Crystal & Symmetry & System & Theory & Result & experiment \\
\hline
ScInN2 & P-1 & - & DFT (PBE) & D$_{calc}$ 6.331 g/cm^3; average nearest-neighbour interatomic distance 2.273 angstrom; unit-cell parameter a 5.670 angstrom; b-axis length 6.518 angstrom; c lattice constant 6.527 angstrom & - \\
cadmium gallium sulfide (CdGa$_2$S$_4$) & Fd-3m & - & DFT (PBEsol) & D$_{calc}$ 4.517 g/cm^3; unit-cell parameter a 10.38 angstrom; mean bond length between the Ga site and its 6 nearest neighbours 2.467 angstrom & CdGa2S4 (defect chalcopyrite, I-4): density 4.03 g/cm³ \\
cubic SrTiO$_3$ & Pm-3m & uniaxial strain ε = +0.8% along [110] & DFT (PBEsol) & D$_{calc}$ 5.143 g/cm^3; average nearest-neighbour interatomic distance 2.108 angstrom; shortest Ti nearest-neighbour distance 1.943 angstrom; first-shell Ti bond distance (max.) 1.952 angstrom; average Poisson strain -0.192 % & unstrained SrTiO3 (isometric, Pm-3m): density 5.13 g/cm³ (single crystal) \\
ordered Sr$_{0.5}$Ca$_{0.5}$Ti$_{0.5}$Zr$_{0.5}$O$_3$ & F-43m & - & r2SCAN meta-GGA & D$_{calc}$ 4.681 g/cm^3; average nearest-neighbour interatomic distance 2.135 angstrom; unit-cell parameter a 8.015 angstrom; mean bond length between the Ti site and its 6 nearest neighbours 1.945 angstrom & - \\